Simulation summary

the reaction CHCHO* → HCO* + CH* on Mo(110); r2SCAN+rVV10//rev-vdW-DF2 (remark: the same calculation in rev-vdW-DF2 missed its lab check); E_a from the adsorbed reactant 0.63 eV
reaction RuO(tmm)* → Ru(tmm)* + O* on Ru(10-15), tmm: trimethylenemethane; RPBE//rev-vdW-DF2; E_a from the adsorbed reactant 0.71 eV
reaction Rh(CH2CHCCH2)(Cp)* → Rh(Cp)* + CH2CHCCH2* on Rh(111); RPBE//rev-vdW-DF2; E_a from the adsorbed reactant 0.08 eV
SiBrI₂* → SiI₂* + Br* on the Si-terminated Mo₃Si(110) surface; RPBE//rev-vdW-DF2; E_a from the adsorbed reactant 0.42 eV
surface reaction Ti(NH)Br₂(ads) → Ti(HBr)NBr(ads) on TiN(100) with N/Ti termination; rev-vdW-DF2 (remark: this method missed its lab check); E_a from the adsorbed reactant 2.94 eV
dissociation of cyclo[CH(SiH₃)CHCHCHCH]* into cyclo[CH(SiH₂)CHCHCHCH]* and H* on the Si-terminated (112) surface of tetragonal MoSi₂; optB88-vdW//rev-vdW-DF2 (remark: the same calculation in rev-vdW-DF2 missed its lab check); E_a from the adsorbed reactant 1.16 eV; E_TS relative to the gas-phase reactant -0.58 eV
*HCHO → *HCO + *H over Ir(211); optB88-vdW//rev-vdW-DF2 (remark: the same calculation in rev-vdW-DF2 missed its lab check); E_a from the adsorbed reactant 0.21 eV; E_TS relative to the gas-phase reactant -1.54 eV
the reaction C2H4* → 2 CH2* on Al/Co-terminated CoAl(110); RPBE//rev-vdW-DF2 (remark: the program warned about an electronic state); E_a from the adsorbed reactant 1.20 eV; E_TS relative to the gas-phase reactant 0.59 eV